Within PBEsol, PdAu7 (Cmmm) is found to have a lattice parameter a of 5.781 angstrom, a b of 16.15 angstrom, a length of lattice vector c of 2.900 angstrom, a calculated density of 18.22 g/cm³, a ⟨d_NN⟩ of 2.854 angstrom and a shortest bond length from Au to its first coordination sphere of 2.838 angstrom.